First-principles data

1. PtTl2Se2 (space group Pbam): r²SCAN+rVV10 average volume per atom 26 Å³/atom